First-principles data

Ag2HgSiO4 (space group Fmm2) by r²SCAN (remark: has imaginary modes; without LO-TO splitting) => highest zone-center phonon frequency 892 cm-1
CaCo3V4O12 (calcium cobalt vanadium oxide) (space group P1) by r2SCAN+U (remark: without LO-TO splitting) => highest zone-center phonon frequency 732 cm-1
B4O5F2 (space group C2/m) by r2SCAN+rVV10 (remark: has imaginary modes; without LO-TO splitting) => highest zone-center phonon frequency 1450 cm-1
eitelite Na2Mg(CO3)2 by r²SCAN (remark: without LO-TO splitting) => highest zone-center phonon frequency 1450 cm-1